{"compound": "Ru(10-10) slab, initially bare, with F surface coverage of 8.7 atoms per square nanometre", "system": "surface area of 0.92 nm² per cell", "method": "rev-vdW-DF2//r2SCAN+rVV10", "remark": "its electronic state is in doubt; r2SCAN+rVV10 missed its lab check on level shifts; r2SCAN+rVV10's magnetism here may be an artefact", "Φ [eV]": 6.61, "change in surface work function compared with the surface before modification [eV]": 1.59}
{"compound": "adlayer of atomic Al on Al/Cu-terminated θ-CuAl2(101)", "system": "in-plane cell area 1.41 nm²", "method": "rev-vdW-DF2", "work function at an adsorbate density of 0.7 nm⁻² [eV]": 4.50, "Bader net charge per adsorbed species (mean) at 0.7/nm² [e]": 0.23, "work function at an adsorbate density of 2.1 nm⁻² [eV]": 4.38, "Bader net charge per adsorbed species (mean) at 2.1/nm² [e]": 0.10, "work function at an adsorbate density of 4.3 nm⁻² [eV]": 4.20, "Bader net charge per adsorbed species (mean) at 4.3/nm² [e]": 0.10}